BiCeBa2O6 [R-3, No. 148] by r²SCAN -> cell volume per atom 16.9 Å³/atom
Ga6Cu3Ca2 [P-62m, No. 189] by r²SCAN -> cell volume per atom 18.1 Å³/atom
BiLa4SbS2 [P2/m, No. 10] by r2SCAN+rVV10 -> cell volume per atom 30.2 Å³/atom
MoW2Ta [Imm2, No. 44] by r²SCAN -> cell volume per atom 16.3 Å³/atom
PaMnCl6 [P-31m, No. 162] by r2SCAN+U+rVV10 -> cell volume per atom 28.5 Å³/atom
Li3Ni2TiO6 [C2/m] by r2SCAN+U -> cell volume per atom 8.8 Å³/atom
PtSrCl6 [R-3m, No. 166] by r2SCAN+rVV10 -> cell volume per atom 25.2 Å³/atom
SrAg2Au [R3m] by r²SCAN -> cell volume per atom 24.6 Å³/atom